O4 Ru1 V1 (Cmmm); DFT-PBEsol; computed band gap: 0.00 eV
AlGa3Sb4 (P-43m); HSE06@PBE; computed band gap: 0.94 eV
GaAlN2 (Pmn21), +3% biaxial strain in the (100) plane, other dimensions held; DFT-PBEsol; computed band gap: 2.32 eV
Ag1 Cu1 Ni1 Sn1 (F-43m), (001)-plane biaxial strain: +1.5%; DFT-PBE; computed band gap: 0.00 eV
K2BaMgP2O8 (P-3m1); DFT (LDA); computed band gap: 5.36 eV
Cu2 Na2 O6 Te1 (C2/m); hybrid DFT (HSE06); computed band gap: 3.83 eV
ordered In0.5Ga0.5P0.5As0.5 (P-4m2); hybrid DFT (HSE06); computed band gap: 1.00 eV
Cd1 Cs2 O6 Se2 (R-3m), using the Rb2CdSe2O6 cell parameters; PBE+D3(BJ); computed band gap: 4.13 eV
ordered In0.5Al0.5P0.5Sb0.5 (Pmm2), (001)-plane biaxial strain: +2%; hybrid DFT (HSE06); computed band gap: 0.75 eV
Hf2 K1 La1 O6 (Amm2); hybrid DFT (HSE06); computed band gap: 5.10 eV
CsNaNb2O6 (P4/mmm); r²SCAN0; computed band gap: 3.58 eV
Co3 Mn2 S2 (R-3m); DFT (LDA); computed band gap: 0.00 eV
ordered Mg0.5Zn0.5O (P-4m2), +2% biaxial strain in (001), no Poisson relaxation; GW (G0W0 from PBE); computed band gap: 3.40 eV; vs measured: Mg0.5Zn0.5O (alloy): band gap 4.5 eV (film)
orthorhombic tridymite (SiO2) (C2221), -1% [100] uniaxial strain; PBE0@PBE; computed band gap: 8.12 eV; vs measured: unstrained SiO2 (phase not stated): band gap 9.0 eV (300 K)
ordered MnZr0.5Ti0.5O3 (R3); revPBE; computed band gap: 1.15 eV
ordered In0.5Ga0.5Se (P-6m2); GW (G0W0 from PBE); computed band gap: 1.23 eV
Ni4AuCuSn2 (Amm2), +1% uniaxial strain along [100], other dimensions held; DFT-PBEsol; computed band gap: 0.00 eV
ordered GaSe0.5S0.5, sheet; revPBE; computed band gap: 2.12 eV
S4 Sn1 Sr2 (Ama2), (010)-plane biaxial strain: -2.4%; HSE06@PBE; computed band gap: 3.59 eV
t-ZrO2, (110)-plane biaxial strain: -2.4%; GW (G0W0 from PBE); computed band gap: 5.33 eV; vs measured: unstrained ZrO2 (tetragonal, P42/nmc): band gap 5.8 eV
ordered Cd0.5Zn0.5O (P3m1), (0001)-plane biaxial strain: +4.5%; PBE+D4 (remark: doubtful: the gap is so narrow that the bands may be crossed or inverted); computed band gap: 0.09 eV
Co3 Ir3 Mo1 Ta1 (Amm2); DFT (r2SCAN); computed band gap: 0.00 eV
C8 Co1 Mn1 Ta6 (C2/m), (100)-plane biaxial strain: +2%; DFT-PBE; computed band gap: 0.00 eV
ordered In1.5Ga0.5O3 (R3), -1.2% [0001] uniaxial strain; vdW-DF-cx; computed band gap: 1.10 eV